Calculations on ZrWB4 (space group Immm) with PBEsol yield an elastic Debye temperature of 750.4 K.